DFT results

[DFT (r2SCAN)] Y6CoZn (I4/mmm): DOS at the Fermi level = 0.86 per eV per atom
[DFT (r2SCAN)] Hf-W-Zn compound Hf2WZn (P4/mmm): principal EFG component V_zz at the Zn site = -1.31 ×10²¹ V/m², asymmetry parameter η of the Zn EFG tensor = 0.00, Zn quadrupolar coupling magnitude = 3.87 MHz, highest Zn NQR frequency = 1.16 MHz
[DFT (r2SCAN)] La-Pt-Ag compound La2PtAg (P21/m): Fermi-level DOS including spin-orbit effects = 0.83 per eV per atom
[r²SCAN+U+rVV10] strontium chromium bromide (Sr2CrBr6) (P21/c): effective DOS N_v (T = 300 K) = 3.3e+20 cm⁻³, energy separation to the next valence band of the same spin = 0.00 eV, separation of the valence-band edges of the two spin channels = 1.73 eV
[r²SCAN+U] Sr4Ca4Mn7TiO24 (Cm): onset of opposite-spin states below the top of the valence band = 0.05 eV, absolute difference between majority- and minority-spin CBM energies = 0.00 eV
[DFT (r2SCAN)] V-Fe-Pd compound VFe2Pd8 (C2/m): ω_p = 3.35 eV, root-mean-square Fermi velocity = 3.19 ×10⁵ m/s, ρλ = 18.5 ×10⁻¹⁶ Ω m², plasma frequency along the direction where it is lowest = 3.09 eV, maximum plasma frequency = 3.72 eV, ρλ product along the best axis = 16.7 ×10⁻¹⁶ Ω m²
[DFT (r2SCAN)] Mo-Cr compound Mo5Cr (Cmmm): reflectance dip wavelength = 400 nm, reflectivity at the bottom of the spectral dip = 57 %
[r²SCAN+U] rubidium niobium vanadium chloride (RbNb3VCl11) (Pnma): paramagnetic Curie temperature θ_p = 6.4 K
[hybrid DFT (HSE06)] C6H18AsCl2NSi2 (P-1): calculated VBM–CBM gap = 4.82 eV
[DFT (r2SCAN)] Y-Co-Ni-Ga compound YCoNi2Ga4 (R-3m): shortest Co–Ga distance = 2.45 Å, shortest Ni–Ga distance = 2.46 Å, shortest Y–Ga distance = 2.96 Å
[r²SCAN+rVV10] Tl2Np2TiS6 (C2/m): calculated band gap of the insulating spin channel = 1.71 eV
[DFT (r2SCAN)] Zr2Ti2SbAs (I4mm): resistivity–mean free path product along the worst axis = 49.7 ×10⁻¹⁶ Ω m²
[r²SCAN+rVV10] RbLaMgS3 (Cmcm): E(VB) − E(VB−1) = 0.00 eV
[r²SCAN+rVV10 shifted to the HSE06 gap] ZrSe2I2 (C2/m): long-wavelength limit of the optical refractive index n_∞ = 2.54, clamped-ion dielectric permittivity ε(∞) = 6.47, refractive index at a wavelength of 589 nm = 3.06, static electronic birefringence = 0.168, Δn(589 nm) = 0.758, direct optical absorption onset E_onset at 1 μm⁻¹ = 2.03 eV
[r²SCAN+U] nickel zirconium fluoride (NiZrF6) (R-3): modulus of rigidity (G) = 25.1 GPa, Young's modulus of elasticity = 46.4 GPa, Poisson coefficient = -0.08, density = 3.81 g/cm3, inverse volume compressibility = 8.7 GPa, universal anisotropy index A^U = 4.9
[DFT (r2SCAN)] silver gold germanide (Ag4Au4Ge) (I4/mmm): perceptual lightness L* = 89, CIE a* = 2, b* = 12, C*_ab = 12